DFT results

| crystal | case | method | remark | result |
|---|---|---|---|---|
| Mo2N(001) slab (β phase, Mo/N termination) with CH3NH adsorbed | - | rev-vdW-DF2 | this method missed its lab check | formation energy (against CH4(g), NH3(g) and H2(g)) -0.17 eV |
| one added water molecule (whole or as two hydroxyls) in amorphous In-Ga-Zn oxide (In:Ga:Zn = 1:1:2) | at a site beside a void where it rests at charge 0 as two hydroxyls, with O bonded to Zn at 1.92 Å, Zn at 2.08 Å, In at 2.35 Å, and O bonded to Ga at 1.83 Å, Zn at 1.97 Å, Fermi level at the conduction band minimum, against water vapour | HSE06 (relaxed in HSE06) | a learned potential made the glass; not checked against measurements, and a related check on crystals missed; without dispersion; one site in one model | formation energy (charge 0) -1.42 eV |
| atomic Si on Cu(111) | - | optB88-vdW//rev-vdW-DF2 | the same calculation in rev-vdW-DF2 missed its lab check | formation energy (against SiH4(g) and H2(g)) 0.42 eV |
| CH3C(CH)NH adsorbed on Si-terminated CoSi2(111) | - | optB88-vdW//rev-vdW-DF2 | the same calculation in rev-vdW-DF2 missed its lab check | formation energy (against CH4(g), NH3(g) and H2(g)) 2.08 eV |
| SiHI on the Si-terminated PtSi(011) surface (axes b < a < c) | - | rev-vdW-DF2 | this method missed its lab check | formation energy (against SiH4(g), HI(g) and H2(g)) -1.47 eV |
| F on O's site in amorphous In-Ga oxide (In:Ga = 1:5) | at an O site originally bonded to Ga at 1.85 Å, Ga at 1.87 Å, Ga at 1.95 Å, Fermi level at the conduction band minimum, against ½F2 and ½O2 | HISS | a learned potential made the glass; not checked against measurements; one site in one model; may include the glass's own relaxation; the ion has left its site, so it's more like an interstitial near a neutral vacancy | formation energy (charge -1) 0.40 eV |
| hydrogen interstitial defect in a-In-Ga-O, In/Ga = 2/1 | mean over sites, Fermi level at the conduction band minimum, against ½H2 | DD-PBE0 | a learned potential made the glass; not checked against measurements | formation energy (charge +1) -0.62 eV; formation energy (charge -1, counting only the hydride at -1) 1.00 eV |
| substitutional nitrogen impurity (N_O) in low-density (5.53 g cm⁻³) amorphous InGaZnO4 | at an O site originally bonded to Ga at 1.88 Å, Zn at 1.99 Å, Ga at 2.02 Å, In at 2.31 Å, Fermi level at the conduction band minimum, against ½N2 and ½O2 | r²SCAN | a learned potential made the glass; not checked against measurements, and a related check on crystals missed; a single hole may be bound too weakly; one site in one model | formation energy (charge 0) 4.72 eV |